formula  symmetry  functional  bulk modulus K [GPa]
Y₂PtCu  P4/mmm, #123  DFT-PBEsol  101
Sr8RuRh3  Pm-3m  hybrid DFT (HSE06)  33
Zn3Se2Te  C222  DFT-PBEsol  59
RuRh₃Au₄  C222, #21  DFT (r2SCAN)  214
CsKPdBr₄  I-4m2, #119  MACE-MPA-0 (machine-learned potential)  9
TlGeSbBr₆  P312, #149  PET-OMat-S (machine-learned potential)  13
BaPdSb  P-6m2, #187  DFT-PBEsol  58
Ge5SSe2Te2  R3m  PET-OMAD-S (machine-learned potential)  43
Ca₂Ti₂SnO₈  C2/m, #12  Hartree-Fock  146
BeAg2SnTe4  I-42m  PET-OMat-S (machine-learned potential)  41
SrPdIn  C2/m  DFT-PBEsol  52
Na₂InGaSe₄  I-4, #82  DFT-PBEsol  26